First-principles data

We ran HSE06 on substitutional Nb on the Zr site paired with interstitial F in baddeleyite (ZrO2) (charge -1, spin 1/2, about C1 symmetry, nucleus: Nb with 7 O at 1.97 to 2.39 Å, part of the defect and with the most spin) (remark: not checked against measurements; the sign means little, as η is near 1) and found that its eQV_zz/h of the ⁹³Nb nucleus is -74.2 MHz and its η_EFG is 0.97.